{"formula": "Y4RuIr", "sg": "C2/c, monoclinic", "case": "point defect Ta_Y (12-fold site), substituted fraction x = 1/16", "xc": "SCAN+rVV10", "remark": "doubtful: it includes the strain energy of another functional's geometry", "substitution energy E_sub [eV]": 1.21}
{"formula": "Pt6AgIn", "sg": "P4/mmm, tetragonal", "case": "neutral point defect Pt_In, 32-site supercell", "xc": "r2SCAN meta-GGA", "electronic DOS in a window of about ±0.4 eV centered on the Fermi energy [states/eV per atom]": 0.848}
{"formula": "Ti6RuAlC4", "sg": "P-6m2, hexagonal", "case": "point defect Si_Al, substituted fraction x = 1/4", "xc": "DFT (PBEsol)", "substitution energy E_sub [eV]": -0.57}
{"formula": "BaAgBi", "sg": "P4/nmm, tetragonal", "case": "(100) slab, film 12.4 angstroms in thickness", "xc": "mTASK", "electron affinity χ [eV]": 2.09}
{"formula": "MgTi2Ir2Co2Al", "sg": "P-4m2, tetragonal", "case": "point defect Zn_Al, substituted fraction x = 1/4", "xc": "r²SCAN+rVV10", "remark": "doubtful: it includes the strain energy of another functional's geometry", "substitution energy E_sub [eV]": 1.45}
{"formula": "indium orthoniobate", "sg": "P2/c, monoclinic", "case": "(010) slab, film 5.8 angstroms in thickness", "xc": "r2SCAN meta-GGA", "calculated band gap Eg [eV]": 3.59}
{"formula": "antifluorite lithia", "case": "point defect As_O, substituted fraction x = 1/16", "xc": "r2SCAN meta-GGA", "substitution energy E_sub [eV]": 8.11}
{"formula": "Mn4FeRu3Ni4Ga4", "sg": "P-43m", "xc": "HSE06 hybrid DFT", "remark": "doubtful", "mixing energy relative to MnRuNiGa and MnFeNiGa in the F-43m structure [meV per atom]": -24.28}
{"formula": "Ca2Ru2O7", "sg": "I4_1/amd, tetragonal", "case": "point defect As_Ru, substituted fraction x = 1/8", "xc": "r2SCAN meta-GGA", "electronic DOS in a window of about ±0.4 eV centered on the Fermi energy [states/eV per atom]": 0.632}
{"formula": "ordered Ge0.0625Si0.9375", "sg": "R3, rhombohedral", "case": "point defect Al_Si (site 5 of 7), substituted fraction x = 1/30", "xc": "HSE06 hybrid DFT", "remark": "doubtful", "electronic DOS in a window of about ±0.4 eV centered on the Fermi energy [states/eV per atom]": 0.123}
{"formula": "ZrTaSe2Te2", "sg": "P-3m1, trigonal", "xc": "HSE06+D3(BJ)", "bulk modulus B [GPa]": 48}
{"formula": "YNiF5", "sg": "C2/c, monoclinic", "case": "(100) slab, film 8.1 angstroms in thickness", "xc": "HSE06 hybrid DFT", "remark": "not the ground state", "surface energy σ [J/m²]": 0.91}
{"formula": "Hf3RuPd2", "sg": "P4/mmm, tetragonal", "case": "(110) slab, film 6.8 angstroms in thickness", "xc": "r2SCAN meta-GGA", "surface energy σ [J/m²]": 1.73}
{"formula": "FeCoAl2", "sg": "P4/mmm, tetragonal", "case": "point defect Ge_Al, substituted fraction x = 1/16", "xc": "DFT (PBEsol)", "lattice parameter a [Å]": 2.830, "lattice parameter c [Å]": 5.667, "average distance from the dopant site to its 8 nearest neighbors [Å]": 2.422, "ΔV/V (per-atom volumes) [%]": -0.130}
{"formula": "CaGa2P2O7", "sg": "R32, rhombohedral", "xc": "HSE06 hybrid DFT", "crystal density [g/cc]": 3.297, "average nearest-neighbor distance ⟨dNN⟩ [Å]": 1.725, "lattice parameter a [Å]": 5.039, "lattice parameter c [Å]": 24.29, "mean separation ⟨d⟩ between phosphorus and its 3 closest neighbors [Å]": 1.628}
{"formula": "MgV2HfO6", "sg": "R3", "case": "Zr substituting for Hf, 1 in 4", "xc": "DFT (PBEsol)", "substitution energy E_sub [eV]": 0.10}
{"formula": "WPt5Zn4", "sg": "P4/mmm, tetragonal", "case": "(110) slab, film 3.9 angstroms in thickness", "xc": "r2SCAN meta-GGA", "vacuum work function [eV]": 4.88}
{"formula": "K2CaSn2S4", "sg": "C2/m", "case": "(010) surface, 4.0 Å film", "xc": "r2SCAN meta-GGA", "electron affinity χ [eV]": 3.02}
{"formula": "SrCaNI", "sg": "P63mc", "case": "neutral Ca vacancy, 32-atom cell, from the pure elements", "xc": "HSE06 hybrid DFT", "remark": "doubtful: it includes the strain energy of another functional's geometry", "formation energy E_f [eV]": 4.63}
{"formula": "Pd2Ni2GeSi", "sg": "P4mm, tetragonal", "case": "point defect Au_Ni, substituted fraction x = 1/8", "xc": "r2SCAN meta-GGA", "electronic DOS in a window of about ±0.4 eV centered on the Fermi energy [states/eV per atom]": 0.294}
{"formula": "V3W5", "sg": "Im-3m", "case": "Zr substituting for W (next to 8 W), 1 in 20", "xc": "r2SCAN meta-GGA", "electronic DOS in a window of about ±0.4 eV centered on the Fermi energy [states/eV per atom]": 0.724}
{"formula": "Mo2Sb3", "sg": "C2/m", "xc": "HSE06 hybrid DFT", "remark": "doubtful: the average over energy may be far from the value at the Fermi level itself, and can even change the other way", "electronic DOS in a window of about ±0.4 eV centered on the Fermi energy [states/eV per atom]": 0.328}
{"formula": "Hf3ZrGaSi", "sg": "C2, monoclinic", "xc": "r²SCAN+SOC", "electronic DOS in a window of about ±0.4 eV centered on the Fermi energy [states/eV per atom]": 0.713, "mixing energy relative to Zr4GaSi and Hf4GaSi in the I422 structure [meV per atom]": 3.336}
{"formula": "NbTi2Si2C5", "sg": "P3m1", "case": "B substituting for C (next to 3 Si and 1 Ti), 1 in 15", "xc": "r2SCAN meta-GGA", "substitution energy E_sub [eV]": 0.68}